When orthorhombic NbCo2B4 (Immm) is calculated with DFT-r2SCAN, the V/N is 8.4 Å^3/atom. We ran r2SCAN+rVV10 on the (211) face of antiperovskite Sr3PN (Pm-3m) (remark: perhaps lowered by a distortion) and found that its surface energy σ is 0.83 J m⁻².